DFT results

Mn4SnN4 (P-43m) by PBE (remark: doubtful: it includes the strain energy of another functional's geometry) -> formation energy 0.0 eV atom⁻¹
ordered Hf0.5Zr1.5Cu (P2/m), strained +3% in shear between [001] and [010] by PBEsol -> calculated Eg 0.0 eV
NaSrGa6 (P4/mmm) by MACE-MPA-0 (machine-learned potential) -> K0 35 GPa
TlYS2 (R-3m) by RPBE -> volume 28 Å³ per atom